r2SCAN+rVV10 predicts that NF3 on clean In0.5Ga0.5As(110) (molecularly adsorbed at 0.69 per nm²) (remark: the alloy is an ordered stand-in; at best metastable, as a reacted form is lower in r2SCAN+rVV10) has a deformation energy of the substrate of 0.00 eV, an E_def(adsorbate) of 0.01 eV, an interaction energy of the deformed adsorbate and surface of -0.27 eV, a non-local van der Waals contribution to the adsorption energy of -0.15 eV, a ZPE change on adsorption of 0.02 eV and a largest harmonic wavenumber of the adsorbed species of 1050 cm^-1.
RPBE//r2SCAN+rVV10 gives the reaction PH3(g) + Cl* → PH2* + HCl(g) (exchange with a surface group; the molecule's H atom bonds to the surface group's Cl atom, and the rest of the molecule stays on the surface) at a surface In atom on otherwise clean (110)-oriented InAs surface (neighbouring As site occupied by H, cell area 1.57 nm²) (remark: not checked against measurements; no saddle was found; the barrier may be largely the molecule's release from another site) a barrier height referenced to the adsorbed state of 1.26 eV.